DFT results

PBE0-D3(BJ)/SMD//B3LYP-D4 gives the cleavage of the Ge–Sn bond by HF in water for the GeH$_{2}$(OH)-SnH$_{3}$ cluster model of GeSn (3 further explicit waters, etchant at 1 mol/L, associative path) (remark: this method missed its lab check; the change with temperature is unreliable) a log10 of the per-bond transition state theory rate in s⁻¹ at 80 °C in 1 M etchant of -5.1. LC-ωPBE-D3(BJ)/SMD//B3LYP-D4 gives aqueous Si-O scission with H$_{2}$O$_{2}$ as the etching species (no O-O cleavage, Si(OH)$_{3}$-OSi(OH)$_{3}$ cluster for SiO$_{2}$) (3 further explicit waters, etchant at 1 mol/L, associative path) (remark: this method missed its lab check; the change with temperature is unreliable) a log10 of the per-bond transition state theory rate in s⁻¹ at 80 °C in 1 M etchant of -0.8. LC-ωPBE-D3(BJ)/SMD//B3LYP-D4 predicts that the aqueous cleavage of the Si-Cl bond of Si(OSiH3)(OH)2-Cl (a cluster model of SiO2 with leftover Cl) by water (3 further explicit waters, in pure water, direct path with no adduct) (remark: this method missed its lab check; the change with temperature is unreliable) has a base-10 logarithm of the per-bond Eyring rate (s⁻¹) in neat water at 80 °C of 5.1 and a base-10 logarithm of the per-bond Eyring rate (s⁻¹) in neat water at 160 °C of 5.1. r2SCAN-D4/SMD//B3LYP-D4 predicts that Hf–O bond cleavage in Hf(OH)$_{3}$-OHf(OH)$_{3}$ (a cluster model of HfO$_{2}$) by aqueous NH$_{2}$OH attacking through its O atom (3 further explicit waters, etchant at 1 mol/L, a path on which the metal first binds the new group) (remark: this method missed its lab check; the change with temperature is unreliable; the metal has fewer neighbors than in many solids, so may react far more easily than its film; the metal may hold too few waters; ωB97M-V's barriers on metals are below measured ones; forms with a further bridge, which can be much lower, were left out) has a log10 of the per-bond transition state theory rate in s⁻¹ at 80 °C in 1 M etchant of 3.4.